Calculated properties

AM05 predicts that AlAs$_4$Ga$_5$N$_2$ (Cm) (remark: doubtful: it includes the strain energy of another functional's geometry) has a formation energy of -0.26 eV per atom. DFT-PBEsol predicts that CoGe$_2$IrTa$_2$ (Pmc2$_1$) has a formation energy of -0.49 eV per atom. Measurements on Pd2Si (P-62m) find a formation enthalpy of -240 kJ/mol (298 K). DFT-PBEsol predicts that Pd2Si (Fm-3m) has a formation energy of -0.66 eV per atom. PBEsol+D3(BJ) predicts that RbTlCdSe2 (C2/m, no. 12) (remark: doubtful: it includes the strain energy of another functional's geometry) has a formation energy of -0.71 eV per atom. LAK gives BaCuO$_4$ (P-1) (remark: doubtful: it includes the strain energy of another functional's geometry) a formation energy of -1.37 eV per atom. r2SCAN-L predicts that GeSe$_3$Sn (P2$_1$/c) (remark: doubtful: it includes the strain energy of another functional's geometry) has a formation energy of -0.35 eV per atom. DFT-PBEsol gives RhSnY$_2$ (P2$_1$/m) a formation energy of -0.81 eV per atom. DFT-HSE06 predicts that B$_2$CaRh$_2$ (Fddd) (remark: doubtful: it includes the strain energy of another functional's geometry) has a formation energy of -0.74 eV per atom. DFT-PBEsol gives Cs2NaTiF6 (Fm-3m) a formation energy of -3.06 eV per atom. rev-vdW-DF2 predicts that a 2D slab of MoNbSe$_2$Te$_2$ (Cm) (layer count 1) has a formation energy of -0.43 eV per atom. PET-MAD-S 1.6 (machine-learned potential) gives Sc4PSeS2 (Imma) a formation energy of -1.96 eV per atom. rVV10 predicts that Ta3WSe8 (Cm) has a formation energy of -0.66 eV per atom.